Simulation summary

1. Mo(acac)3 adsorbed on Mo(110) precovered with 1.1 acac per nm², 1.75 nm² cell, acac: acetylacetonate: rev-vdW-DF2 (remark: the layer rearranges into a higher form than its reference, and a lower one may exist; the search may have missed a lower arrangement of the layer) minimum Mo-Mo bond length between adsorbate and surface 2.61 angstrom, shortest interfacial C–Mo bond, adsorbate C to surface Mo 2.25 angstrom, shortest interfacial H–Mo bond, adsorbate H to surface Mo 2.09 angstrom, shortest interfacial O–Mo bond, adsorbate O to surface Mo 2.11 angstrom, d_max(C-C) within the adsorbate 1.52 angstrom, longest molybdenum-oxygen bond length in the adsorbate 2.15 angstrom